Simulation summary

Crystal  Symmetry  Functional  Remark  Result
orthorhombic BiPtS  Imma, No. 74  r2SCAN  -  net magnetization 0.00 Bohr magnetons per atom
hexagonal LuCuSi  P6_3/mmc, No. 194  r2SCAN, for the best-conducting or the mean polarisation  above a zero of ε1 at 0.64 eV that is too damped to count  energy of the lowest-lying plasmon mode for the most conducting or the mean polarization 16.18 eV
YSeS  P4/nmm  r2SCAN+rVV10  -  smallest principal plasma frequency ħω_p 0.85 eV; total solar absorptance of a smooth, flat surface 43 %; plasmonic quality factor −ε1/ε2 at 633 nm 0.77; reflectance (633 nm) 66 %; luminous transmittance in daylight (10 nm film) 86 %; 633 nm reflectivity contrast between light polarizations 59 points
NaLi2P2  I4/mmm  PBEsol, harmonic  -  lowest Γ-point optical phonon frequency (PBEsol, negative if imaginary) 156 cm⁻¹; highest zone-centre vibrational frequency in PBEsol neglecting LO–TO splitting 503 cm⁻¹; PBEsol-calculated frequency of the lowest-lying cell-doubling phonon (negative for an unstable mode) 108 cm⁻¹; largest imaginary phonon frequency from PBEsol (shown as negative, 0 if none) 0 cm⁻¹; highest phonon frequency calculated with PBEsol 503 cm⁻¹; ⟨ωph⟩ from PBEsol 255 cm⁻¹
BiCuSe2  Pnma  r2SCAN+rVV10  -  density 7.28 g cm⁻³; decomposition energy (negative if stable) 26 meV/atom; cohesive energy of the solid 3.33 eV per atom
monoclinic NaHg2TaF8  P2/m, No. 10  HSE06  -  ΔHf -2.67 eV per atom
monoclinic Rb2MgSnCl6  P2_1, No. 4  r2SCAN+rVV10  -  net magnetization 0.00 Bohr magnetons per atom
orthorhombic V2O5 (vanadium pentoxide)  Pnma, No. 62  r2SCAN+rVV10  -  net magnetization 0.00 Bohr magnetons per atom
trigonal Mg3ZrN  P3m1, No. 156  r2SCAN  -  r2SCAN logarithmically averaged phonon energy ħω_log 21.7 meV; λ⟨ω²⟩ (r2SCAN) 149 meV²
CsSbF6  R-3  r2SCAN+rVV10  without LO-TO splitting  top zone-centre optical mode 638 cm⁻¹
orthorhombic Cs2Cu2SnS4  Fddd, No. 70  r2SCAN  -  ΔHf -0.85 eV per atom
tetragonal Cu2HgBr2  I4/mmm, No. 139  HSE06+D3  -  net magnetization 0.00 Bohr magnetons per atom
tetragonal Cu2BeZn  P4/mmm, No. 123  r2SCAN  -  average volume per atom 11.0 Å³/atom
monoclinic Hg2WO4 (mercurous tungstate)  C2/c, No. 15  r2SCAN+rVV10  -  electron band mass 0.60 m₀
monoclinic CsSnH2F3  C2/m, No. 12  r2SCAN+rVV10  -  density 4.30 g cm⁻³; decomposition energy (negative if stable) 127 meV/atom; cohesive energy of the solid 3.50 eV per atom
orthorhombic TbTl  Cmcm, No. 63  PBEsol, Reuss's bound at 300 K  -  Reuss-averaged bulk modulus at 300 K (PBEsol) 60.9 GPa